First-principles data

Formula; System; Functional; Remark; Ga 2p3/2 core-level binding energy (CLBE, from the surface's pre-adsorption vacuum level, aligned to one measured peak) [eV]
hydroxylated β-Ga2O3(010), with 5.8 terminal OH and 5.8 bridging OH per nm²; "surface Ga atom (bonded to 5 O, and to N of the adsorbate; 1.7 Å below the adsorbate-free surface's top heavy atom) beside the adsorbed product of the step O-H* + Ti(NMe2)4 → O-Ti(NMe2)3* + HNMe2, coverage 0.73 per nm²"; PBEsol ΔSCF on r²SCAN+rVV10 geometries; "its lab check passed, but had no case like this; its calibration, in a metal, may not carry over; the product may have lower forms"; 1121.84